Simulation summary

Sr₄Se₃S [P4/mmm], H at an interstitial site, optimal growth conditions for forming the defect | r²SCAN+rVV10 with HSE06 band edges | formation energy with Fermi level at valence band top (charge +1): 0.18 eV | formation energy with Fermi level at valence band top (charge -1): 3.84 eV
BaZrO3 [R-3c], F on O's site, in the growth that favours it most | r²SCAN with HSE06 band edges (remark: further charges may be stable) | formation energy with Fermi level at valence band top (charge +1): -3.69 eV | formation energy with Fermi level at valence band top (charge 0): 1.00 eV
SrCa3Ge2 [Pmc21], As on Ge's site, site 2b at 0.5 0.15 0.28 | r²SCAN with HSE06 band edges | transition level above valence band (+1/0): 0.81 eV | transition level below conduction band (+1/0): 0.01 eV
Ba₃Y₂O₆ [I4/mmm], self-trapped hole (STH) | r2SCAN meta-GGA | trapping energy: 0.44 eV | level above valence band: 1.38 eV | distortion energy: 0.94 eV | hopping barrier: 0.04 eV